Task: estimate the r²SCAN result for a substitutional gallium impurity at the nickel site (Ga_{Ni}) in Na2NiO2 (sodium nickel oxide) (space group Cmc21) (1/6 substitution).
Answer: cell length a 2.850 Å, b-axis lattice constant 10.13 Å, cell parameter along the c axis 8.262 Å, average bond length at the dopant site (4 nearest neighbors) 1.886 Å and volume change per atom 2.556 %

Q: What does r²SCAN give for a substitutional lead impurity at the silicon site (Pb_{Si}) in LiScNiSi (lithium scandium nickel silicide) (space group F-43m) (1/8 substitution)?
A: The cell length a is 5.996 Å, the average bond length at the dopant site (8 nearest neighbors) is 2.694 Å and the volume change per atom is 2.975 %.

Task: estimate the r²SCAN result for a substitutional bromine impurity at the tellurium site (Br_{Te}) (site 2 of 4) in AuGa5Te8 (gold gallium telluride) (space group C2) (1/16 substitution).
Answer: cell length a 8.768 Å, b-axis lattice constant 11.75 Å, cell parameter along the c axis 8.605 Å, average bond length at the dopant site (3 nearest neighbors) 2.856 Å and volume change per atom 1.391 %

Task: estimate the rVV10 result for a substitutional sulfur impurity at the oxygen site (S_{O}) (1-fold site) in AgCrO3F (space group C2/m) (1/12 substitution).
Answer: cell length a 9.802 Å, b-axis lattice constant 8.002 Å, cell parameter along the c axis 4.589 Å, mean shortest interatomic distance from the doping site 2.127 Å and volume change per atom 2.871 %

Task: estimate the r²SCAN result for a substitutional phosphorus impurity at the tellurium site (P_{Te}) (site 1 of 2) in In4BiTe3 (indium bismuth telluride) (space group I4/mmm) (1/12 substitution).
Answer: cell length a 6.213 Å, cell parameter along the c axis 12.29 Å, average bond length at the dopant site (6 nearest neighbors) 2.850 Å and volume change per atom -2.167 %

Task: estimate the r²SCAN result for a substitutional iron impurity at the indium site (Fe_{In}) (next to 4 Sb) in ordered InP0.4As0.2Sb0.4 (space group F222) (1/15 substitution).
Answer: cell length a 6.111 Å, b-axis lattice constant 6.110 Å, cell parameter along the c axis 31.36 Å, average bond length at the dopant site (4 nearest neighbors) 2.580 Å and volume change per atom -1.955 %

Task: estimate the r²SCAN result for a substitutional antimony impurity at the phosphorus site (Sb_{P}) (site 1 of 4) in In6GaP4As3 (space group P1) (1/8 substitution).
Answer: cell length a 4.216 Å, b-axis lattice constant 5.976 Å, cell parameter along the c axis 15.25 Å, average bond length at the dopant site (4 nearest neighbors) 2.733 Å and volume change per atom 2.375 %

Task: estimate the r²SCAN result for a substitutional gold impurity at the palladium site (Au_{Pd}) (site 2 of 3) in vysotskite (palladium sulfide) (1/16 substitution).
Answer: cell length a 6.498 Å, cell parameter along the c axis 6.647 Å, average bond length at the dopant site (4 nearest neighbors) 2.422 Å and volume change per atom 0.901 %

Q: What does HSE06 give for a substitutional titanium impurity at the gallium site (Ti_{Ga}) in chalcopyrite copper gallium sulfide (space group I-42d) (x_Ti = 25%)?
A: The cell length a is 5.354 Å and the cell parameter along the c axis is 10.73 Å.

Q: What does r²SCAN give for GeSi5C5Sn (space group P3)?
A: The cell length a is 5.677 Å and the cell parameter along the c axis is 5.421 Å.

Task: estimate the r²SCAN result for Ti6VMoC4 (titanium vanadium molybdenum carbide) (space group R3m).
Answer: cell length a 6.002 Å and cell parameter along the c axis 14.69 Å

Q: What does r2SCAN+D3(BJ) give for Zn substituting for Ta in 1T-TaS2 (space group P-3m1) (11.1% Zn)?
A: The cell length a is 3.404 Å, the cell parameter along the c axis is 5.883 Å, the average bond length at the dopant site (6 nearest neighbors) is 2.495 Å and the volume change per atom is 1.853 %.